Computed values

- wurtzite AlN, N-site S, charge 0, spin 1/2, about Cs symmetry, nucleus: N with 4 Al at 1.85 to 1.90 Å, 3.29 Å from the atom with the most spin: DD-PBE0 on HSE06 geometries ¹⁴N isotropic hyperfine coupling constant 31.7 MHz, ¹⁴N anisotropic hyperfine constant b (A∥ = a + 2b) 2.03 MHz, ¹⁴N nuclear quadrupole coupling constant -0.21 MHz, Voronoi atomic spin population ρ 0.058 electrons